{"formula": "diamond cubic Si", "sg": "Fd-3m", "case": "at 1.5 GPa", "measured": "Si (diamond, Fd-3m) at ambient pressure: bulk modulus 98.8 GPa", "xc": "r2SCAN+rVV10", "bulk modulus B0 [GPa]": 106}
{"formula": "HfAl2", "sg": "Fd-3m", "xc": "r2SCAN", "bulk modulus B0 [GPa]": 129}
{"formula": "bcc W", "measured": "bulk modulus 311 GPa (bcc)", "xc": "PET-OMAD-S (machine-learned potential)", "bulk modulus B0 [GPa]": 295}
{"formula": "stishovite (SiO2)", "sg": "P42/mnm", "measured": "bulk modulus 316 GPa (stishovite)", "xc": "CHGNet 0.3.0 (machine-learned potential)", "bulk modulus B0 [GPa]": 208}
{"formula": "cubic perovskite CsSnI3", "xc": "r2SCAN", "bulk modulus B0 [GPa]": 18}
{"formula": "SrBaNb2O6", "sg": "Fm-3m", "xc": "MACE-MPA-0 (machine-learned potential)", "bulk modulus B0 [GPa]": 163}
{"formula": "In2AlN3", "sg": "I-4m2", "xc": "PBE", "bulk modulus B0 [GPa]": 143}
{"formula": "MnFePtNi", "sg": "Pmmm", "xc": "MACE-MPA-0 (machine-learned potential)", "bulk modulus B0 [GPa]": 183}
{"formula": "HgZnSiS4", "sg": "I-4", "xc": "PET-OMAD-S (machine-learned potential)", "bulk modulus B0 [GPa]": 39}
{"formula": "Ti2GaAl", "sg": "Pmmm", "xc": "PBE", "bulk modulus B0 [GPa]": 117}
{"formula": "Ru2CoSn", "sg": "Fm-3m", "xc": "rev-vdW-DF2", "bulk modulus B0 [GPa]": 199}
{"formula": "InYAl2N4", "sg": "Cm", "xc": "PET-OMAD-S (machine-learned potential)", "bulk modulus B0 [GPa]": 142}